crystal, symmetry, case, theory, electron affinity [eV]
Ga₂AsSb (11-20) surface, "P3m1, #156", 4.2 Å thin film, GGA-PBE, 3.7